Relaxed structures from a DFT study of the gas-phase silylation Zn(C2H5)2 + Si2Cl6 → Zn(SiCl3)(C2H5) + SiCl3CH2CH3

They can include metastable forms and fragments. Learned potentials proposed many of the starting structures.

The products' complex (4 C, 6 Cl, 10 H, 2 Si and 1 Zn atoms, singlet), relaxed in ωB97X-D3(BJ):
23
pbc="F F F"
Zn 0.731 -0.266 -1.831
C -1.445 1.166 2.259
H -2.204 0.548 2.769
H -1.634 2.209 2.569
C -0.024 0.724 2.63
H 0.174 -0.31 2.308
H 0.731 1.369 2.157
H 0.129 0.771 3.719
C 2.121 -0.521 -0.473
H 2.044 0.3 0.261
H 3.107 -0.395 -0.954
C 2.063 -1.878 0.246
H 1.094 -2.039 0.747
H 2.846 -1.974 1.019
H 2.2 -2.719 -0.455
Cl 0.159 0.405 -5.444
Si -0.71 -0.245 -3.693
Cl -1.403 -2.152 -4.072
Cl -2.401 0.909 -3.453
Si -1.81 1.067 0.458
Cl -1.628 -0.869 -0.192
Cl -3.676 1.717 0.033
Cl -0.465 2.182 -0.609
